Computed values

rSCAN gives Ge2NbTi2Zr (space group #99) a theoretical band gap of 0.00 eV.

PBEsol predicts that MgB2SeS3 (space group Cm) has a volume of 17.5 Å³/atom.

rev-vdW-DF2 predicts that Ag10HfZr (space group #139) (remark: doubtful: it includes the strain energy of another functional's geometry) has an energy of mixing from ZrAg5 and HfAg5 in the P4/mmm structure of 0.550 meV/atom.

HISS gives Al6AsSb5 (space group P3m1) a theoretical smallest direct gap of 1.399 eV.